First-principles data

compound & space group & case & method & remark & ⁶⁷Zn isotropic hyperfine interaction A_iso [MHz] & ⁶⁷Zn anisotropic hyperfine constant b (A∥ = a + 2b) [MHz] \\
\hline
wurtzite ZnO & P6₃mc, No. 186 & Sn_Zn–Ag_Zn, charge +2, spin 1/2, about C1 symmetry, nucleus: Zn with 4 O at 1.96 to 1.98 Å, 3.44 Å from the atom with the most spin & r²SCAN on HSE06 geometries & the isotropic part lacks core polarization & -7.41 & -1.15 \\